{"formula": "monoclinic FeSbS₄", "sg": "#8", "case": "under +6.75% shear between [010] and [001]", "xc": "DFT (LDA)", "total magnetic moment per atom [Bohr magnetons per atom]": 0.00}